rev-vdW-DF2 run on Mg3HfCo8 (No. 156) (remark: doubtful: it includes the strain energy of another functional's geometry) finished: formation energy from the elements = -0.14 eV atom⁻¹
r²SCAN run on Sr2Cu2TiSe5 (C2/m) finished: formation energy from the elements = -1.35 eV atom⁻¹
r²SCAN run on Fe12Si5 (No. 155) finished: formation energy from the elements = -0.18 eV atom⁻¹
SCAN run on ZrAuIn (No. 215) (remark: doubtful: it includes the strain energy of another functional's geometry) finished: formation energy from the elements = -0.50 eV atom⁻¹
MACE-MPA-0 (machine-learned potential) run on Nb11Ru (Immm) finished: formation energy from the elements = -0.09 eV atom⁻¹
OFR2 run on Mg2SnSi2O8 (No. 12) (remark: doubtful: it includes the strain energy of another functional's geometry) finished: formation energy from the elements = -2.44 eV atom⁻¹
optB88-vdW run on Pd2P (No. 36) (remark: doubtful: it includes the strain energy of another functional's geometry) finished: formation energy from the elements = -0.36 eV atom⁻¹
GGA-PBEsol run on Mo3GaC2 (No. 194) finished: formation energy from the elements = -0.10 eV atom⁻¹
SOGGA run on FePt2Zn (No. 123) finished: formation energy from the elements = -0.38 eV atom⁻¹
GGA-PBEsol run on Sr2Cu2HgO2Se2 (No. 139) finished: formation energy from the elements = -1.14 eV atom⁻¹
rev-vdW-DF2 run on Sn2In2Te5 (No. 156), P3m1 order with 36% unlike pairs finished: formation energy from the elements = -0.27 eV atom⁻¹
GGA-PBEsol run on Ca2Y4Au4ZnAgIn6 (No. 44) finished: formation energy from the elements = -0.69 eV atom⁻¹
PET-MAD-S 1.6 (machine-learned potential) run on Y3CuAg2Mg3 (No. 189) finished: formation energy from the elements = -0.28 eV atom⁻¹
rSCAN run on Pb2HfSnO6 (No. 123) (remark: doubtful: it includes the strain energy of another functional's geometry) finished: formation energy from the elements = -2.26 eV atom⁻¹
GGA-PBEsol run on VRu (Imma) finished: formation energy from the elements = -0.21 eV atom⁻¹
HSE run on Ni11Si5 (Pm-3m) finished: formation energy from the elements = -0.39 eV atom⁻¹
r²SCAN run on Ag2InGaO4 (No. 149) finished: formation energy from the elements = -1.34 eV atom⁻¹
GGA-PBEsol run on CaBePH (P3m1) finished: formation energy from the elements = -0.82 eV atom⁻¹
r²SCAN run on Hg6S2SeTe3 (No. 47) finished: formation energy from the elements = -0.03 eV atom⁻¹
GGA-PBEsol run on Nb4ZnC2As (No. 187) finished: formation energy from the elements = -0.58 eV atom⁻¹
r²SCAN run on BaTi2ZrO6 (No. 123) finished: formation energy from the elements = -3.09 eV atom⁻¹
GGA-PBEsol run on ScInSe3 (No. 11) finished: formation energy from the elements = -1.09 eV atom⁻¹
r²SCAN run on Zn6Te5O (No. 23) finished: formation energy from the elements = -0.47 eV atom⁻¹
MACE-MPA-0 (machine-learned potential) run on Ni13CoIr2 (No. 123) finished: formation energy from the elements = 0.12 eV atom⁻¹